- an S vacancy with added NH near the interface of amorphous Al2O3 on monolayer MoS2, 1.5 Å into the monolayer MoS2 from interface 1: r²SCAN+rVV10 (remark: one site in one model; shallow levels aren't counted; the passivant doesn't stay bonded at the defect) energetically favoured charge state with the Fermi level at the valence-band maximum of single-layer MoS2 2 e, stable charge state with the Fermi level at the conduction band minimum of monolayer MoS2 0.00 e